{"compound": "rhombohedral AuVO2", "space_group": "R-3m", "method": "PBE+D3(BJ)", "remark": "doubtful", "lattice parameter c [Å]": 23.32}